Within DFT-PBEsol, Al diffusion along the Σ7 (21-30)[0001] symmetric tilt grain boundary in hcp Ru (remark: the same calculation in r2SCAN missed its lab check) is found to have a ΔE_sub of Al relative to the most stable Al state there of 0.00 eV, an energy of the Al–vacancy pair on the Ru lattice sites above the Al ground-state configuration there of 0.96 eV and an energy of interstitial or interstitialcy Al above the most favourable Al configuration there of 1.51 eV.